tetragonal PdMoHf4 [P4/mmm, tetragonal], in the Ti4MoPd lattice
functional: r²SCAN
mean distance to the nearest neighbour: 2.707 Å
mean distance from the Hf site to its 14 nearest neighbours: 2.940 Å

tetragonal Zn2MgBeS4 [P-42m, tetragonal], -1.5% biaxial strain in (100), no Poisson relaxation
functional: r²SCAN
mean distance to the nearest neighbour: 2.208 Å
shortest distance from S to its first shell of neighbours: 2.129 Å
longest distance from S to its first shell of neighbours: 2.386 Å

rhombohedral SnGe3 [R3m, rhombohedral], +1% biaxial strain in (0001), no Poisson relaxation
functional: r²SCAN
mean distance to the nearest neighbour: 2.524 Å
shortest distance from Ge to its first shell of neighbours: 2.464 Å
longest distance from Ge to its first shell of neighbours: 2.664 Å

D022 Pt3Ta, in the VPt3 lattice
functional: r²SCAN
mean distance to the nearest neighbour: 2.730 Å
mean distance from the Ta site to its 12 nearest neighbours: 2.752 Å

zinc-blende AlP [F-43m], +3% biaxial strain in the (111) plane, other dimensions held
functional: r²SCAN
mean distance to the nearest neighbour: 2.396 Å
shortest distance from Al to its first shell of neighbours: 2.396 Å
longest distance from Al to its first shell of neighbours: 2.428 Å

Cd5S4Se [Cm], +4.5% uniaxial strain along [010], other dimensions held
functional: HSE
mean distance to the nearest neighbour: 2.587 Å
shortest distance from S to its first shell of neighbours: 2.573 Å
longest distance from S to its first shell of neighbours: 2.609 Å

orthorhombic Ru2MoNb3 [Cmmm, orthorhombic], +1.5% biaxial strain in (001), no Poisson relaxation
functional: r²SCAN
mean distance to the nearest neighbour: 2.763 Å
shortest distance from Nb to its first shell of neighbours: 2.749 Å
longest distance from Nb to its first shell of neighbours: 3.194 Å

rhombohedral HgMn4STe4 [R3m, rhombohedral], in the Mg4HgSTe4 lattice
functional: HSE
mean distance to the nearest neighbour: 2.696 Å
mean distance from the Mn site to its 4 nearest neighbours: 2.728 Å